1. In2Ga2SSe3 (P3m1), neutral Se on the S site, 32-atom cell, chemical potentials of the pure elements: SevenNet-l3i5+D3(BJ) (machine-learned potential) defect formation energy 0.13 eV
2. SnBiSbTe4 (C2/m), neutral Bi-site vacancy, 42-atom cell, chemical potentials of the pure elements: rev-vdW-DF2 (remark: doubtful: it includes the strain energy of another functional's geometry) defect formation energy 2.19 eV